According to r²SCAN, orthorhombic Ge2 N5 Ti1 Zr1 (Cmcm, no. 63) has an enthalpy of formation of -0.7 eV/atom. According to r²SCAN, Sr2Co2ScN3 (Cmc21) has an enthalpy of formation of -0.9 eV/atom. According to r²SCAN, Ag2HfSiO5 (Pna21) has an enthalpy of formation of -2.3 eV/atom. At the r2SCAN+rVV10 level, orthorhombic Mn1 Ru2 Se5 (Pca21, no. 29) shows an enthalpy of formation of -0.6 eV/atom. At the r2SCANh level, cubic B6 Ca1 H24 Hf1 (Fm-3, no. 202) shows an enthalpy of formation of -0.3 eV/atom. According to HSE06, triclinic Al7 F30 H12 Li1 N3 Na1 Sn1 (P1, no. 1) has an enthalpy of formation of -2.7 eV/atom. According to r2SCAN+rVV10, Cu2Hg2SnSe5 (P4/mmm) has an enthalpy of formation of -0.2 eV/atom. According to r²SCAN, monoclinic B1 Mg7 (C2/m, no. 12) has an enthalpy of formation of 0.1 eV/atom.